AlCa2P3Pt7 (I-4m2), (101) surface, top layer half a plane of Ca, then Pt / DFT (r2SCAN) / work function φ: 3.91 eV
Sn2V (Fddd), (010) surface, top layer Sn, then V2Sn2 / DFT (r2SCAN) / work function φ: 4.12 eV
Ca4IrO6 (R-3c), (10-11) surface, top layer Ca, then 2 O / DFT (r2SCAN) / work function φ: 3.31 eV
Fe3GaGe2 (P6/mmm), (0001) surface, ending in half a plane of Ge over Fe3Ga / DFT (r2SCAN) / work function φ: 5.09 eV
Cd2Sr (Imma), (110) surface, top layer Cd, then Sr / DFT (r2SCAN) / work function φ: 3.10 eV
YScCu (Pnma), (001) surface, ending in Y over Cu / DFT (r2SCAN) / work function φ: 2.69 eV
Pd13Ge2 (P-1), (1-21) surface, ending in Pd13Ge2 over Pd13Ge2 / DFT (r2SCAN) / work function φ: 5.00 eV
BaPd2Sb2 (I4/mmm), (101) surface, top layer Sb, then Pd / r²SCAN+rVV10 / work function φ: 4.52 eV